Simulation summary

(100) intermetallic CoAg2Al2 surface [No. 107], film thickness 11.8 Å
functional: r2SCAN+rVV10
remark: doubtful: it includes the strain energy of another functional's geometry
surface energy γ: 1.64 J m⁻²

(001) intermetallic Ba2SnBi2 surface [No. 71], film thickness 5.1 Å
functional: mBEEF
remark: doubtful: it includes the strain energy of another functional's geometry
surface energy γ: 0.65 J m⁻²

(11-20) intermetallic Sr2Ni3 surface [No. 164], film thickness 8.1 Å
functional: MACE-MPA-0 (machine-learned potential)
surface energy γ: 0.94 J m⁻²

Zr2TaGe2 [P4/mbm], (100) surface, 6.9 Å film
functional: r2SCAN+SOC
surface energy γ: 2.46 J m⁻²

(11-20) CuGePS surface [No. 160], film thickness 5.6 Å
functional: DFT-HSE06
remark: doubtful: it includes the strain energy of another functional's geometry
surface energy γ: 0.69 J m⁻²

(110) intermetallic Au5Cu3 surface [No. 123], film thickness 6.0 Å
functional: MACE-MPA-0 (machine-learned potential)
surface energy γ: 0.97 J m⁻²

titanium cobalt nickel silicide (Ti2Co2NiSi4) [No. 164], (11-20)-oriented surface, film thickness 7.6 Å
functional: DFT (LDA)
remark: doubtful: it includes the strain energy of another functional's geometry
surface energy γ: 2.24 J m⁻²

Ra2LuMoO6 [Fm-3m], (110) surface, 5.9 Å film
functional: r2SCAN+D3(BJ)
surface energy γ: 1.46 J m⁻²

(001) trirutile Cr2TeO6 surface, film thickness 9.1 Å
functional: DFT-PBEsol
surface energy γ: 0.74 J m⁻²

palladium gold antimonide (Pd6AuSb2) [No. 12], (010)-oriented surface, film thickness 6.2 Å
functional: DFT-HSE06
remark: doubtful: it includes the strain energy of another functional's geometry
surface energy γ: 1.08 J m⁻²

tantalum vanadium boride (TaVB4) [No. 191], (11-20)-oriented surface, film thickness 9.1 Å
functional: PET-OMat-S (machine-learned potential)
surface energy γ: 2.86 J m⁻²

scandium ruthenium silicide (Sc4Ru3Si) [No. 123], (110)-oriented surface, film thickness 9.1 Å
functional: DFT-r2SCAN
surface energy γ: 1.91 J m⁻²

(110) monoclinic fergusonite lutetium orthoniobate surface, film thickness 9.3 Å
functional: DFT-r2SCAN
surface energy γ: 1.25 J m⁻²

(100) orthorhombic iron disulphide surface, film thickness 8.8 Å
functional: SevenNet-0 (machine-learned potential)
surface energy γ: 1.77 J m⁻²

(001) intermetallic Ti2Ga surface [No. 63], film thickness 9.1 Å
functional: DFT (LDA)
remark: doubtful: it includes the strain energy of another functional's geometry
surface energy γ: 2.14 J m⁻²

(010) B5P2AsSb2 surface [No. 44], film thickness 3.4 Å
functional: DFT-PBEsol
surface energy γ: 0.92 J m⁻²